First-principles data

According to PBEsol on HSE06 geometries, N_O-N_O in theta-aluminium oxide (C2/m, #12) (charge +1, spin 1/2, on the O site with 3 Al at a mean 1.79 Å and the O site with 3 Al at a mean 1.79 Å, about C2h symmetry, nucleus: O with 3 Al at 1.73 to 1.91 Å, 3.22 Å from the atom with the most spin, mean of 4 alike) (remark: this charge is never the stable one) has a ¹⁷O Fermi contact term of -0.29 MHz, a ¹⁷O dipolar hyperfine coupling T (A∥ = a_iso + 2T) of -0.88 MHz, a ¹⁷O quadrupolar coupling constant C_Q of 2.99 MHz and a spin density integrated over the atom's Voronoi cell of 0.004 electrons.